First-principles data

formula & case & method & remark & result \\
\hline
amorphous Ga-Zn mixed oxide with a molar Ga-to-Zn ratio of 2:1 & Ga atom (neighbours O at 1.83, 1.85 and 1.89 Å; H at 2.00 Å; nearest metal Ga at 3.06 Å; 1.64 Å from the defect) at an O vacancy holding one H (charge 0; as H on metal; the missing O was bonded to 3 Ga; nearest metals Ga at 1.6 Å, Ga at 2.1 Å, Ga at 2.1 Å, Zn at 3.4 Å and Ga at 3.5 Å) & r²SCAN & a learned potential made the glass; this form is never the stable one in HSE06 & net s spin on the atom (in its PAW sphere) 0.055 electrons; net p spin on the atom (in its PAW sphere) 0.060 electrons; net d spin on the atom (in its PAW sphere) 0.008 electrons \\
amorphous In-Zn mixed oxide with a molar In-to-Zn ratio of 1:5 & Zn atom (neighbours O at 1.95, 2.01, 2.04 and 2.05 Å; nearest metal Zn at 2.78 Å; 2.26 Å from the defect) at an O vacancy holding one H (charge 0; as H on metal; the missing O was bonded to 1 In and 2 Zn; nearest metals In at 1.7 Å, Zn at 2.2 Å, Zn at 2.5 Å, Zn at 2.6 Å and Zn at 3.1 Å) & r²SCAN & a learned potential made the glass; this form is never the stable one in HSE06 & net s spin on the atom (in its PAW sphere) -0.001 electrons; net p spin on the atom (in its PAW sphere) -0.001 electrons; net d spin on the atom (in its PAW sphere) 0.003 electrons \\
amorphous In-Ga-Zn oxide (In:Ga:Zn = 2:1:2) & H atom (neighbours Zn at 1.75 Å (which has 4 O), Zn at 1.82 Å (3 O); nearest O at 2.33 and 2.44 Å) with the most spin in its sphere at interstitial H (charge 0; as H on metal; nearest metals Zn at 1.7 Å, Zn at 1.8 Å, In at 2.9 Å, In at 3.3 Å and In at 3.5 Å) & HSE06 on r²SCAN geometries & a learned potential made the glass; the structure isn't a minimum in HSE06; this form is never the stable one in HSE06 & net s spin on the atom (in its PAW sphere) 0.228 electrons \\
amorphous multicomponent oxide with In, Ga and Zn cations in a mole ratio of 3:1:2 & Zn atom (neighbours O at 1.95, 1.95 and 1.98 Å; H at 1.68 Å; nearest metal Ga at 3.15 Å; 1.68 Å from the defect) at interstitial H (charge 0; as H on metal; nearest metals Zn at 1.7 Å, Zn at 1.8 Å, Zn at 3.0 Å, In at 3.6 Å and In at 3.7 Å) & HSE06 on r²SCAN geometries & a learned potential made the glass; the structure isn't a minimum in HSE06; this form is never the stable one in HSE06 & net s spin on the atom (in its PAW sphere) 0.005 electrons; net p spin on the atom (in its PAW sphere) 0.023 electrons; net d spin on the atom (in its PAW sphere) 0.034 electrons \\
amorphous InGaZnO4 & Zn atom (neighbours O at 1.90, 1.94, 2.10 and 2.17 Å; nearest metal Zn at 2.65 Å; 2.21 Å from the defect) at an O vacancy (charge +1; the missing O was bonded to 1 In, 1 Ga and 2 Zn; nearest metals Ga at 1.9 Å, Zn at 2.2 Å, Zn at 2.3 Å, In at 2.5 Å and Zn at 3.3 Å) & LAK on r²SCAN geometries & a learned potential made the glass; it may ionize in a larger cell; this form is never the stable one in HSE06 & net s spin on the atom (in its PAW sphere) 0.002 electrons; net p spin on the atom (in its PAW sphere) 0.003 electrons; net d spin on the atom (in its PAW sphere) 0.011 electrons \\
amorphous In-Ga oxide (In:Ga = 2:1) & Ga atom (neighbours O at 1.87, 1.88, 1.90 and 1.91 Å; nearest metal In at 3.14 Å; 4.4 Å from the defect) at an O vacancy (charge +1; the missing O was bonded to 4 In; nearest metals In at 2.1 Å, In at 2.2 Å, In at 2.3 Å, In at 2.7 Å and Ga at 3.6 Å) & HSE06 on r²SCAN geometries & a learned potential made the glass; this form is never the stable one in HSE06 & net s spin on the atom (in its PAW sphere) 0.003 electrons; net p spin on the atom (in its PAW sphere) 0.003 electrons; net d spin on the atom (in its PAW sphere) 0.001 electrons \\
amorphous Ga-Zn mixed oxide with a molar Ga-to-Zn ratio of 1:2 & O atom (neighbours Ga at 1.81 Å (which has 3 O), Zn at 1.99 Å (5 O), Zn at 2.03 Å (3 O), Zn at 2.11 Å (4 O); 2.68 Å from the defect) at an O vacancy holding one H (charge 0; as H on metal; the missing O was bonded to 2 Ga and 1 Zn; nearest metals Zn at 1.6 Å, Ga at 1.8 Å, Zn at 3.0 Å, Ga at 3.0 Å and Zn at 3.4 Å) & r²SCAN & a learned potential made the glass; this form is never the stable one in HSE06 & net s spin on the atom (in its PAW sphere) 0.004 electrons; net p spin on the atom (in its PAW sphere) 0.074 electrons \\
amorphous In-Ga-Zn oxide (In:Ga:Zn = 1:3:6) & Zn atom (neighbours O at 1.84, 1.89 and 1.91 Å; nearest metal Zn at 2.97 Å; 4.65 Å from the defect) at an O vacancy (charge +1; the missing O was bonded to 1 Ga and 3 Zn; nearest metals Zn at 1.8 Å, Ga at 1.8 Å, Zn at 2.4 Å, Zn at 2.7 Å and Zn at 3.3 Å) & r²SCAN & a learned potential made the glass; this form is never the stable one in HSE06 & net s spin on the atom (in its PAW sphere) 0.003 electrons; net p spin on the atom (in its PAW sphere) 0.004 electrons; net d spin on the atom (in its PAW sphere) 0.003 electrons \\
Ga2O3 with an amorphous structure & O atom (neighbours Ga at 1.83 Å (which has 4 O), Ga at 1.85 Å (4 O), Ga at 1.99 Å (4 O); 2.99 Å from the defect) at an O vacancy holding one H (charge 0; as H on metal; the missing O was bonded to 3 Ga; nearest metals Ga at 1.9 Å, Ga at 2.0 Å, Ga at 2.4 Å, Ga at 3.4 Å and Ga at 3.6 Å) & r²SCAN & a learned potential made the glass; it may ionize in a larger cell; this form is never the stable one in HSE06 & net s spin on the atom (in its PAW sphere) 0.020 electrons; net p spin on the atom (in its PAW sphere) 0.027 electrons \\
amorphous Ga-Zn oxide (Ga:Zn = 5:1) & Ga atom (neighbours O at 1.84, 1.93, 1.93, 1.94 and 2.15 Å; nearest metal Ga at 2.87 Å; 2.54 Å from the defect) at interstitial H (charge 0; as H on metal; nearest metals Zn at 1.8 Å, Zn at 2.3 Å, Ga at 2.5 Å, Ga at 2.9 Å and Ga at 3.1 Å) & LAK on r²SCAN geometries & a learned potential made the glass; this form is never the stable one in HSE06 & net s spin on the atom (in its PAW sphere) -0.002 electrons; net p spin on the atom (in its PAW sphere) -0.003 electrons; net d spin on the atom (in its PAW sphere) 0.000 electrons \\
amorphous In-Ga-Zn oxide (In:Ga:Zn = 3:1:1) & In atom (neighbours O at 2.10, 2.11, 2.21, 2.23 and 2.36 Å; nearest metal Ga at 3.10 Å; 1.71 Å from the defect) at an O vacancy (charge +1; the missing O was bonded to 2 In and 1 Ga; nearest metals In at 1.7 Å, Ga at 2.0 Å, In at 2.3 Å, In at 3.0 Å and In at 3.4 Å) & LAK on r²SCAN geometries & a learned potential made the glass; it may ionize in a larger cell; this form is never the stable one in HSE06 & net s spin on the atom (in its PAW sphere) 0.053 electrons; net p spin on the atom (in its PAW sphere) 0.044 electrons; net d spin on the atom (in its PAW sphere) 0.004 electrons \\
amorphous multicomponent oxide with In, Ga and Zn cations in a mole ratio of 4:2:3 & Zn atom (neighbours O at 1.87, 1.93 and 1.96 Å; nearest metal Zn at 2.85 Å; 2.19 Å from the defect) at an O vacancy (charge +1; the missing O was bonded to 1 In, 1 Ga and 2 Zn; nearest metals Ga at 1.9 Å, Zn at 2.2 Å, Zn at 2.2 Å, In at 2.9 Å and Ga at 3.2 Å) & LAK on r²SCAN geometries & a learned potential made the glass; this form is never the stable one in HSE06 & net s spin on the atom (in its PAW sphere) 0.002 electrons; net p spin on the atom (in its PAW sphere) 0.014 electrons; net d spin on the atom (in its PAW sphere) 0.017 electrons \\